Calculated properties

[GGA-PBEsol] AgPdF₄ (#12): lattice parameter a = 7.140 Å, unit-cell edge length b = 7.103 Å, c-axis lattice parameter = 3.418 Å, calculated density = 5.562 g/cc, mean nearest-neighbour distance = 2.051 Å, cell angle beta (conventional cell) = 91.20 °